Computed values

[GGA-PBEsol] Cu3Ni (Pmmm): electronic density of states near the Fermi level (within about 0.2 eV) = 0.515 states/eV per atom, average band velocity magnitude at EF = 4.798 10⁵ m/s, Voigt–Reuss–Hill shear modulus = 65.05 GPa, Hill-averaged Young's modulus = 174.3 GPa, Poisson's ratio (Voigt–Reuss–Hill average) = 0.340, aggregate compressional wave velocity VP = 5.351 km s⁻¹